Computed values

With GGA-PBE, we obtain for ScGaO3 (space group R3c, #161) (at 7.5 gigapascals) a calculated direct gap Eg,dir of 4.141 eV.
With MACE-MPA-0 (machine-learned potential), we obtain for Mg6SeTe5 (space group Cmmm, #65) ((001) biaxial strain, ε = +0.8%) an E(ε) − E(0) of 0.731 meV atom⁻¹ and a direction-averaged in-plane stress σip (positive for tension) of 0.555 GPa.
With GGA-PBE, we obtain for HgBa2Ca2Cu3O8 (space group P4/mmm) a unit-cell parameter a of 3.902 Å, a cell parameter along the c axis of 16.28 Å, a mass density of 5.854 g cm⁻³, an average nearest-neighbor distance ⟨dNN⟩ of 2.133 Å, a minimum first-shell distance around Hg of 2.011 Å and a distance from Hg to its farthest first-shell neighbor of 2.011 Å. In experiments on it, a = 3.86, c = 15.7 Å (Hg-1223).
Calculations on La3AlO6 (space group R32, #155) with SevenNet-l3i5 (machine-learned potential) yield an elastic modulus C44 of 43.15 GPa, a Poisson's ratio (Voigt–Reuss–Hill average) of 0.332, a vL (polycrystal) of 5.429 km/s, a transverse sound velocity vt of the polycrystalline aggregate of 2.724 km/s and a Debye temperature from elastic wave velocities of 363.7 K.
Calculations on Mg4ZnCdO6 (space group Pm, #6) ((001) biaxial strain, ε = -1%) with r²SCAN yield an effective mass of electrons of 0.32 m0.
With SevenNet-l3i5 (machine-learned potential), we obtain for MgCd2Hg3Se6 (space group P3m1, #156) a frequency of the lowest Γ-point optical mode (negative values denote imaginary frequencies) of 17.12 cm^-1.
With GGA-PBE, we obtain for ZrSiO4 (space group C2, #5) a mean Zr-site bond distance (CN = 4) of 1.958 Å.
With RPBE, we obtain for Mg2TiGeO6 (space group R3, #146) ((0001) biaxial strain, ε = +3.6%) a calculated bandgap of 2.64 eV.